Co2Pt4AuCu (P4mm), Fe substituting for Co (site 2 of 2), 25% Fe by LDA => mean density of states in a window of roughly ±0.4 eV centred on EF 0.990 states/eV per atom, spin polarisation of the electronic states near the Fermi level -26.38 %, net magnetic moment of the simulation cell (spin only) 10.29 μ_B, maximum local spin moment 2.848 μ_B
L10 IrV (P4/mmm), gold on the vanadium site (Au_V), site fraction 1/16 by HSE06 => mean density of states in a window of roughly ±0.4 eV centred on EF 0.712 states/eV per atom
NiAs-type CuSn by LDA => mean density of states in a window of roughly ±0.4 eV centred on EF 0.329 states/eV per atom
Ag5CaLa4 (P4/mmm), neutral antisite calcium on the lanthanum sublattice (CaLa) (site 1 of 2), 40-atom host supercell by PBEsol => mean density of states in a window of roughly ±0.4 eV centred on EF 0.938 states/eV per atom
BCo2LaP (I4mm), yttrium on the lanthanum site (YLa), site fraction 1/5 by r2SCAN+SOC => mean density of states in a window of roughly ±0.4 eV centred on EF 0.549 states/eV per atom
CaIrSn (P31m), gallium on the tin site (GaSn), site fraction 1/9 by r²SCAN => mean density of states in a window of roughly ±0.4 eV centred on EF 0.453 states/eV per atom
CdF6LiRb2 (Fm-3m) by PBEsol => mean density of states in a window of roughly ±0.4 eV centred on EF 0.571 states/eV per atom
B4RuU (Cmmm) by r2SCAN-L => mean density of states in a window of roughly ±0.4 eV centred on EF 0.939 states/eV per atom